Computed values

NbAuLi (Cmme, No. 67), under 9 GPa pressure / r2SCAN meta-GGA / longest distance from Nb to its first shell of neighbours 2.994 Å / change in volume -12.00 %
CrNb₂CN₂ (Immm, No. 71), (010)-plane biaxial strain: -1.5% / r2SCAN meta-GGA / longest distance from Nb to its first shell of neighbours 2.267 Å / strain normal to the (010) plane 0.708 %
Nb₃MoRu₂ (Cmmm, No. 65), (001)-plane biaxial strain: +1.5% / r2SCAN meta-GGA / longest distance from Nb to its first shell of neighbours 3.194 Å / strain normal to the (001) plane -1.244 %
Nb₅Pd (Cmmm, No. 65), (010)-plane biaxial strain: +2% / r2SCAN meta-GGA / longest distance from Nb to its first shell of neighbours 3.387 Å / strain normal to the (010) plane -1.979 %
CuNbO₃ (C2/m, No. 12), (001)-plane biaxial strain: +2% / HSE06 hybrid DFT / longest distance from Nb to its first shell of neighbours 2.189 Å / strain normal to the (001) plane -0.757 %
TaNbPt₂S₆Se₂ (Cm, No. 8), (001)-plane biaxial strain: -3% / rVV10 / longest distance from Nb to its first shell of neighbours 3.060 Å / strain normal to the (001) plane 1.949 %
Nb (Fddd), -0.75% biaxial strain in the (010) plane / DFT (PBEsol) / longest distance from Nb to its first shell of neighbours 3.016 Å / strain normal to the (010) plane 0.935 %
NbRuIrCo (Pmmm, No. 47), (001)-plane biaxial strain: +1.6% / r2SCAN meta-GGA / longest distance from Nb to its first shell of neighbours 2.714 Å / strain normal to the (001) plane -1.450 %
NbMo₂Si₆ (C222, No. 21) / r2SCAN meta-GGA / longest distance from Nb to its first shell of neighbours 2.720 Å
W₂Nb (Cmcm, No. 63) / r2SCAN meta-GGA / longest distance from Nb to its first shell of neighbours 2.816 Å
NbS₂F₂ (P1̄, No. 2), under 2 GPa pressure / r2SCAN+D3(BJ) / longest distance from Nb to its first shell of neighbours 2.135 Å / change in volume -5.067 %
Ta2NbSi (Ama2), +0.5% biaxial strain in the (010) plane / r2SCAN meta-GGA / longest distance from Nb to its first shell of neighbours 3.165 Å / strain normal to the (010) plane -0.496 %
TaNb₃As₂P₂ (Cm, No. 8), (001)-plane biaxial strain: -3.6% / r2SCAN meta-GGA / longest distance from Nb to its first shell of neighbours 2.645 Å / strain normal to the (001) plane 3.229 %
NbPt₂ (Immm, No. 71), (001)-plane biaxial strain: -1.6% / r2SCAN meta-GGA / longest distance from Nb to its first shell of neighbours 2.906 Å / strain normal to the (001) plane 1.395 %
NbRh₅ (Cmmm, No. 65), (001)-plane biaxial strain: -2.4% / r2SCAN meta-GGA / longest distance from Nb to its first shell of neighbours 2.735 Å / strain normal to the (001) plane 2.282 %
NbV₃Ni₈ (Immm, No. 71) / r2SCAN meta-GGA / longest distance from Nb to its first shell of neighbours 2.595 Å
R-niobia, +1% uniaxial deformation along [010] / r2SCAN meta-GGA / longest distance from Nb to its first shell of neighbours 2.207 Å / mean transverse strain -0.275 %
NbW₄Mo (C2/m, No. 12), +1.5% uniaxial deformation along [010] / r2SCAN meta-GGA / longest distance from Nb to its first shell of neighbours 2.792 Å / mean transverse strain -0.444 %
CrB-type niobium monoboride, (010)-plane biaxial strain: +3% / r2SCAN meta-GGA / longest distance from Nb to its first shell of neighbours 2.549 Å / strain normal to the (010) plane -1.231 %
Mg4TaNbN6 (Cm), at 2.5 GPa / r2SCAN meta-GGA / longest distance from Nb to its first shell of neighbours 2.164 Å / change in volume -8.482 %
Ta₃Nb₃As₃Sb₂P (C2, No. 5), (001)-plane biaxial strain: -1.5% / r2SCAN meta-GGA / longest distance from Nb to its first shell of neighbours 2.740 Å / strain normal to the (001) plane 0.654 %
Nb₃V₂Cr (Cmmm, No. 65), (001)-plane biaxial strain: +2.4% / r2SCAN meta-GGA / longest distance from Nb to its first shell of neighbours 3.308 Å / strain normal to the (001) plane -2.614 %
Nb5Ag (Cmmm), -3% uniaxial strain along [100] / r2SCAN meta-GGA / longest distance from Nb to its first shell of neighbours 3.418 Å / mean transverse strain 1.062 %
NbOClBr₂ (C2, No. 5), -0.8% uniaxial deformation along [100] / r2SCAN+D3(BJ) / longest distance from Nb to its first shell of neighbours 1.778 Å / mean transverse strain 0.065 %
NbCuNi6 (Cmmm), -1% biaxial strain in the (001) plane / r2SCAN meta-GGA / longest distance from Nb to its first shell of neighbours 2.576 Å / strain normal to the (001) plane 0.947 %
NbGa (Cmcm, No. 63) / r2SCAN meta-GGA / longest distance from Nb to its first shell of neighbours 3.190 Å
TaNb₅As₂P₄ (Imm2, No. 44), (001)-plane biaxial strain: -1% / r2SCAN meta-GGA / longest distance from Nb to its first shell of neighbours 2.615 Å / strain normal to the (001) plane 0.906 %
fergusonite lanthanum orthoniobate, (001)-plane biaxial strain: +2.4% / r2SCAN meta-GGA / longest distance from Nb to its first shell of neighbours 1.869 Å